First-principles data

* rutile TiO2 with 2 Ti replaced by Al and 1 oxygen vacancy in a supercell of 16 formula units, most stable candidate in the search, +2% biaxially strained (110) layer with Cm symmetry, rutile prototype axes with b ≥ a, monodomain at 0 K with no strain relaxation: r2SCAN+rVV10 with PBEsol's Born charges and ε∞ (remark: this method missed its lab check; the rutile cell can't hold a distortion that may lower it; for one orientation of the dopants; the cell is polar, so this may be a frozen ferroelectric's response; r2SCAN+rVV10 missed a lab check of how strain shifts anatase's soft mode; undoped rutile TiO2 comes out much too soft) out-of-plane polarization change ΔP_⊥ under a field of 1 MV/cm applied in the softer sense 4.50 μC/cm², volumetric energy storage density (ESD) at 1 MV/cm across the film thickness in the softer bias polarity 2.24 J/cm³